DFT results

ZnCr<sub>2</sub>Se<sub>4</sub> in Fd-3m by r2SCAN with spin–orbit coupling => m<sub>orb</sub>(Cr) for M ∥ a -0.004 μ_B, m<sub>orb</sub>(Se) for M ∥ a 0.002 μ_B
DyYCu2O2Se2 in P4mm by r2SCAN meta-GGA (remark: 4f levels left out) => hull distance 12 meV per atom, density 7.23 g cm⁻³
Ba<sub>2</sub>LaPt<sub>4</sub>Sn<sub>3</sub> in P-4m2 by r2SCAN meta-GGA => small-sphere absorption in water over the 400–700 nm range 21 μm²/μm³, small-sphere absorption in water over the 700–1350 nm range 7.2 μm²/μm³
Rb<sub>5</sub>I<sub>4</sub>Cl in Immm by r2SCAN shifted to the HSE06 gap with spin–orbit coupling => long-wavelength limit of the optical refractive index n<sub>∞</sub> 1.68, clamped-ion dielectric permittivity ε(∞) 2.81, refractive index at 589 nm 1.71, long-wavelength Δn 0.004, Δn at 589 nm 0.005, Abbe coefficient 28
NiAuBi in F-43m by r2SCAN meta-GGA => computed band gap with SOC 0.00 eV
Hf<sub>4</sub>MoPd in P4/mmm by r2SCAN meta-GGA => maximum ρλ over the transport axes 16.7 ×10⁻¹⁶ Ω m²
CrNi<sub>6</sub>Zn in P4/mmm by r2SCAN meta-GGA => interband part of Im ε(ω) at a photon energy of 3 eV 13, interband part of Im ε(ω) at a photon energy of 5 eV 5.5
Y<sub>3</sub>RuPt<sub>2</sub>InSn<sub>2</sub> in Amm2 by r2SCAN meta-GGA => small-sphere absorption in water over the 400–700 nm range 11 μm²/μm³, small-sphere absorption in water over the 700–1350 nm range 7.2 μm²/μm³